DFT (r2SCAN) run on CeTm4N5 [I4/m, #87] finished: net moment μ_net not counting the thulium 4f electrons = 0.40 μB per formula unit, μ_0M excluding Tm 4f moments = 0.033 T, percentage spin polarisation at E_F without the 4f moments of Tm = 72